4H-carborundum [P6_3mc, hexagonal], Sc_Si-F_C pair, 4H polytype, charge +1, Cs symmetry
functional: RPBE at r2SCAN's lattice
average distance between the defect F atom and 2 neighboring Si atoms: 1.903 angstrom